[HSE06 hybrid DFT] trigonal Cs₂LiRuI₆ [P-3m1, #164]: theoretical smallest direct band-gap energy Eg,dir = 1.77 eV
[r2SCAN+rVV10] tetragonal Fr₂CaBr₂Cl₂ [I4/mmm, #139]: electron occupation of the 4p subshell per bromine atom = 5.8, VBM-referenced center of mass of the occupied Br 4p partial DOS = -0.38 eV, electron occupation of the 3p subshell per chlorine atom = 5.8, VBM-referenced center of mass of the occupied Cl 3p partial DOS = -1.55 eV
[r2SCAN+rVV10 shifted to the HSE06 gap] orthorhombic Ba₂YInSe₅ [Cmc2₁, #36]: theoretical absorption onset energy minus bandgap = 0.13 eV, E_onset (direct absorption, α = 10/μm) = 3.43 eV, 589 nm absorption coefficient due to k-conserving transitions = 0.47 per μm, limiting efficiency of a 0.5-micrometre-thick solar cell based on the direct absorption spectrum = 18.2 %
[r2SCAN meta-GGA] tetragonal Ti₈FeAg₃ [P4/mmm, #123]: theoretical energy band gap = 0.00 eV
[r2SCAN meta-GGA] rhombohedral Sr₃Al₂(SeO₃)₆ [R-3c, #167]: valence-band hole effective mass within the ab plane = 9.1 mₑ, mh* along c = 31 mₑ
[r2SCAN meta-GGA] monoclinic RbFeH₄ [C2/m, #12]: net magnetic moment μ = 0.00 μB/atom
[r2SCAN+rVV10] cubic antiperovskite Sr₃GeO: E_f = -1.62 eV per atom
[r2SCAN meta-GGA] CsHPO3F [P-1]: shortest H–O distance = 1.02 Å, shortest P–O distance = 1.48 Å, shortest P–F distance = 1.59 Å, shortest Cs–O distance = 3.04 Å